Compound & System & Method & Remark & Energy at the top of the minimum-energy path relative to the unreacted neutral site and isolated H$_2$ [eV] & ΔE$_{FS}$ vs. neutral site + H$_2$(g) [eV] \\
\hline
oxygen vacancy near the a-La$_2$O$_3$/a-SiO$_2$ interface & 0.3 Å into the amorphous SiO2 from interface 1, total charge 0, reaction: the O vacancy + H2 → 2 H on its cations & r2SCAN+rVV10 & one path at one site in one model; the H2 is bound to the site; not checked against measurements & 0.31 & -0.59 \\